{"compound": "KBiZr2O6", "space_group": "P4mm", "method": "r²SCAN", "density [g/cm³]": 5.980, "mean distance to the nearest neighbour [Å]": 2.146, "lattice constant a [Å]": 5.899, "lattice constant c [Å]": 4.201, "mean distance from the Zr site to its 5 nearest neighbours [Å]": 2.079}
{"compound": "Mg3Zn2S4Te", "space_group": "P1", "method": "r²SCAN", "density [g/cm³]": 3.298, "mean distance to the nearest neighbour [Å]": 2.411, "lattice constant a [Å]": 5.704, "lattice constant b [Å]": 6.930, "lattice constant c [Å]": 6.999, "mean distance from Zn to its 4 nearest neighbours [Å]": 2.396}
{"compound": "AlGaV₄N₂", "space_group": "P6̄m2", "method": "r²SCAN", "density [g/cm³]": 5.930, "mean distance to the nearest neighbour [Å]": 2.168, "lattice constant a [Å]": 2.862, "lattice constant c [Å]": 12.97, "mean distance from the V site to its 3 nearest neighbours [Å]": 1.992}
{"compound": "VTiC₂", "space_group": "P4/mmm", "method": "r²SCAN", "density [g/cm³]": 5.361, "mean distance to the nearest neighbour [Å]": 2.108, "mean distance from Ti to its 6 nearest neighbours [Å]": 2.119, "mean distance from V to its 6 nearest neighbours [Å]": 2.119}
{"compound": "BaLi₂Te₂", "space_group": "P3̄m1", "method": "r²SCAN", "density [g/cm³]": 4.290, "mean distance to the nearest neighbour [Å]": 2.939, "lattice constant a [Å]": 4.776, "lattice constant c [Å]": 7.964, "mean distance from the Te site to its 4 nearest neighbours [Å]": 2.876}
{"compound": "Bi₂AlIn", "space_group": "P4̄m2", "method": "r²SCAN", "density [g/cm³]": 6.577, "mean distance to the nearest neighbour [Å]": 2.825, "lattice constant a [Å]": 4.642, "lattice constant c [Å]": 13.12, "mean distance from the Bi site to its 4 nearest neighbours [Å]": 2.843}
{"compound": "MnTi₃", "space_group": "Immm", "method": "r²SCAN", "density [g/cm³]": 5.442, "mean distance to the nearest neighbour [Å]": 2.506, "lattice constant a [Å]": 3.047, "lattice constant b [Å]": 4.439, "lattice constant c [Å]": 8.957, "mean distance from the Mn site to its 8 nearest neighbours [Å]": 2.568}
{"compound": "cubic hafnium(IV) nitride", "space_group": "I4̄3d", "experiment": "density 13.06 g/cm³ (cubic (c-Hf3N4)), a = 6.701 Å (Th3P4 type)", "method": "r²SCAN", "density [g/cm³]": 13.03, "mean distance to the nearest neighbour [Å]": 2.194, "lattice constant a [Å]": 6.707, "mean distance from the Hf site to its 8 nearest neighbours [Å]": 2.327}
{"compound": "NiAgFe", "space_group": "I4mm", "method": "GGA-PBEsol", "density [g/cm³]": 9.577, "mean distance to the nearest neighbour [Å]": 2.497, "lattice constant a [Å]": 2.654, "lattice constant c [Å]": 10.95, "mean distance from the Ag site to its 12 nearest neighbours [Å]": 2.701}
{"compound": "Ga₄Pt₃La", "space_group": "P4/mmm", "method": "GGA-PBEsol", "density [g/cm³]": 11.19, "mean distance to the nearest neighbour [Å]": 2.627, "lattice constant a [Å]": 4.216, "lattice constant c [Å]": 8.378, "mean distance from the La site to its 16 nearest neighbours [Å]": 3.362}
{"compound": "PbNi₅", "space_group": "Cmmm", "method": "r²SCAN", "density [g/cm³]": 11.14, "mean distance to the nearest neighbour [Å]": 2.493, "lattice constant a [Å]": 3.726, "lattice constant b [Å]": 10.93, "lattice constant c [Å]": 3.666, "mean distance from the Pb site to its 12 nearest neighbours [Å]": 2.654}
{"compound": "SnPd₂Mg₄Ge", "space_group": "P6̄m2", "method": "r²SCAN", "density [g/cm³]": 5.528, "mean distance to the nearest neighbour [Å]": 2.712, "lattice constant a [Å]": 4.511, "lattice constant c [Å]": 8.546, "mean distance from the Pd site to its first shell of neighbours [Å]": 2.787}
{"compound": "LiTi₂Sb₃", "space_group": "P4̄m2", "method": "r²SCAN", "density [g/cm³]": 6.360, "mean distance to the nearest neighbour [Å]": 2.807, "lattice constant a [Å]": 3.867, "lattice constant c [Å]": 8.170, "mean distance from the Li site to its 8 nearest neighbours [Å]": 2.837}
{"compound": "TlLiZn3O4", "space_group": "Cm", "method": "r²SCAN", "density [g/cm³]": 7.017, "mean distance to the nearest neighbour [Å]": 2.025, "lattice constant a [Å]": 11.09, "lattice constant b [Å]": 3.428, "lattice constant c [Å]": 8.021, "β of the conventional cell [°]": 133.0}
{"compound": "PbSnSeTe", "space_group": "Pmm2", "method": "GGA-PBEsol", "density [g/cm³]": 7.228, "mean distance to the nearest neighbour [Å]": 2.990, "lattice constant a [Å]": 4.374, "lattice constant b [Å]": 6.204, "lattice constant c [Å]": 4.508, "mean distance from the Pb site to its 3 nearest neighbours [Å]": 3.107}
{"compound": "LaFe2Ge", "space_group": "R-3m", "method": "r²SCAN", "density [g/cm³]": 6.844, "mean distance to the nearest neighbour [Å]": 2.544, "mean distance from Ge to its 6 nearest neighbours [Å]": 2.449}
{"compound": "SnAu₂BaSe₄", "space_group": "I222", "method": "r²SCAN", "density [g/cm³]": 6.726, "mean distance to the nearest neighbour [Å]": 2.584, "lattice constant a [Å]": 6.850, "lattice constant b [Å]": 8.212, "lattice constant c [Å]": 8.478, "mean distance from the Sn site to its 4 nearest neighbours [Å]": 2.565}
{"compound": "In₃Ti₄", "space_group": "P6/mmm", "method": "r²SCAN", "density [g/cm³]": 6.690, "mean distance to the nearest neighbour [Å]": 2.683, "lattice constant a [Å]": 5.520, "lattice constant c [Å]": 5.041, "mean distance from the In site to its 12 nearest neighbours [Å]": 2.943}
{"compound": "SnWS4", "space_group": "Cm", "method": "r²SCAN+rVV10", "density [g/cm³]": 5.705, "mean distance to the nearest neighbour [Å]": 2.442, "lattice constant a [Å]": 12.11, "lattice constant b [Å]": 3.361, "lattice constant c [Å]": 6.253, "β of the conventional cell [°]": 99.88}
{"compound": "Zr₃Ag", "space_group": "P6̄m2", "method": "r²SCAN", "density [g/cm³]": 7.222, "mean distance to the nearest neighbour [Å]": 3.078, "lattice constant a [Å]": 3.180, "lattice constant c [Å]": 10.02, "mean distance from the Ag site to its 12 nearest neighbours [Å]": 3.116}
{"compound": "WSe3", "space_group": "Pm-3m", "system": "+1.6% biaxial strain in the (001) plane", "method": "r²SCAN", "density [g/cm³]": 5.737, "mean distance to the nearest neighbour [Å]": 2.468, "longest distance from W to its first shell of neighbours [Å]": 2.499}
{"compound": "HfCaSe₃", "space_group": "P1̄", "method": "HSE", "density [g/cm³]": 5.493, "mean distance to the nearest neighbour [Å]": 2.714, "lattice constant a [Å]": 6.509, "lattice constant b [Å]": 6.884, "lattice constant c [Å]": 7.160, "mean distance from the Ca site to its 9 nearest neighbours [Å]": 3.406}
{"compound": "tin diselenide", "space_group": "R3̄m", "experiment": "SnSe2 (trigonal, P-3m1): density 6.01 g/cm³", "method": "rVV10", "density [g/cm³]": 5.554, "mean distance to the nearest neighbour [Å]": 2.780, "lattice constant a [Å]": 3.925, "lattice constant c [Å]": 18.60, "mean distance from the Sn site to its 6 nearest neighbours [Å]": 2.780}
{"compound": "AlIrTiMg", "space_group": "F4̄3m", "system": "+2.4% isotropic strain within the (001) plane", "method": "r²SCAN", "density [g/cm³]": 7.906, "mean distance to the nearest neighbour [Å]": 2.710, "shortest distance from Al to its first shell of neighbours [Å]": 2.710, "longest distance from Al to its first shell of neighbours [Å]": 2.710, "strain normal to the (001) plane [%]": -2.694}
{"compound": "W3Mo5", "space_group": "P-4m2", "method": "r²SCAN", "density [g/cm³]": 13.59, "mean distance to the nearest neighbour [Å]": 2.734, "lattice constant a [Å]": 4.467, "lattice constant c [Å]": 6.313, "mean distance from the W site to its 8 nearest neighbours [Å]": 2.735}
{"compound": "Ga₂ReMnSi₂", "space_group": "Imma", "method": "r²SCAN", "density [g/cm³]": 9.323, "mean distance to the nearest neighbour [Å]": 2.501, "lattice constant a [Å]": 4.415, "lattice constant b [Å]": 4.419, "lattice constant c [Å]": 15.95, "mean distance from Re to its 14 nearest neighbours [Å]": 2.745}
{"compound": "In2AlGaSSe3", "space_group": "Cm", "method": "HSE06+D3", "density [g/cm³]": 4.637, "mean distance to the nearest neighbour [Å]": 2.445, "lattice constant a [Å]": 16.97, "lattice constant b [Å]": 3.811, "lattice constant c [Å]": 6.652, "β of the conventional cell [°]": 97.63}
{"compound": "Zn₄MgSe₅", "space_group": "R3m", "method": "r²SCAN", "density [g/cm³]": 4.828, "mean distance to the nearest neighbour [Å]": 2.461, "lattice constant a [Å]": 4.042, "lattice constant c [Å]": 49.65, "mean distance from the Se site to its 4 nearest neighbours [Å]": 2.478}
{"compound": "Mg₂NBr", "space_group": "R3̄m", "method": "r²SCAN", "density [g/cm³]": 3.901, "mean distance to the nearest neighbour [Å]": 2.351, "lattice constant a [Å]": 3.363, "lattice constant c [Å]": 18.59, "mean distance from the Mg site to its 3 nearest neighbours [Å]": 2.179}
{"compound": "Ru₂BaSb₂", "space_group": "I4/mmm", "method": "r²SCAN", "density [g/cm³]": 7.854, "mean distance to the nearest neighbour [Å]": 2.790, "lattice constant a [Å]": 4.462, "lattice constant c [Å]": 12.38, "mean distance from the Ba site to its 16 nearest neighbours [Å]": 3.724}
{"compound": "In₃Pd", "space_group": "Cmcm", "method": "r²SCAN", "density [g/cm³]": 7.761, "mean distance to the nearest neighbour [Å]": 2.847, "lattice constant a [Å]": 5.744, "lattice constant c [Å]": 4.737, "mean distance from the In site to its 12 nearest neighbours [Å]": 3.281}
{"compound": "Cu₃InPd₂", "space_group": "P4/mmm", "method": "r²SCAN", "density [g/cm³]": 10.08, "mean distance to the nearest neighbour [Å]": 2.629, "lattice constant a [Å]": 3.198, "lattice constant c [Å]": 8.351, "mean distance from the In site to its 14 nearest neighbours [Å]": 2.875}